Calculated properties

Formula & Space group & Case & Method & Result \\
\hline
AlAgCu$_2$ & P2/m & Au replacing Ag (Au$_{Ag}$), Au doping level: 25% & DFT (LDA) & density of states within about 0.4 eV of the Fermi energy 0.285 states/eV per atom \\
Ta$_2$Co$_4$AlAg & Cmmm & - & DFT-PBEsol & density of states within about 0.4 eV of the Fermi energy 0.846 states/eV per atom; largest local magnetic moment (spin contribution) 0.007 μ_B \\
Nb6BiSb & Pm-3 & neutral Nb-on-Sb antisite, 32-atom cell & DFT-PBE & density of states within about 0.4 eV of the Fermi energy 0.719 states/eV per atom \\
FeCo$_2$NiB$_2$ & Cm & Al replacing Fe (Al$_{Fe}$), site fraction 1/6 & DFT-PBEsol & density of states within about 0.4 eV of the Fermi energy 0.972 states/eV per atom; electron spin polarization in an energy window around E$_F$ -35.22 %; M$_{tot}$ per cell 16.72 μ_B; largest local magnetic moment (spin contribution) 1.911 μ_B \\
AlB2-type YB$_2$ & P6/mmm & neutral vacancy on the Y sublattice (V$_{Y}$), 24 atoms/cell & DFT-PBEsol & density of states within about 0.4 eV of the Fermi energy 0.317 states/eV per atom \\
InGaAsBi & Pmm2 & neutral In on the Bi site (In$_{Bi}$), +2.4% biaxial strain in the (100) plane ({100} in the parent tetragonal cell), 32-atom supercell & RPBE+D3 & density of states within about 0.4 eV of the Fermi energy 0.198 states/eV per atom \\
Al$_5$Cu$_4$Ni & C2/m & - & DFT-PBEsol & density of states within about 0.4 eV of the Fermi energy 0.245 states/eV per atom; enthalpy of mixing ΔH$_{mix}$ from the C2/m end members AlCu and AlNi -6.814 meV/atom \\
FeCo$_5$ & P$\bar{6}$m2 & - & r2SCAN+rVV10 & density of states within about 0.4 eV of the Fermi energy 0.832 states/eV per atom; electron spin polarization in an energy window around E$_F$ -69.94 %; largest local magnetic moment (spin contribution) 2.757 μ_B \\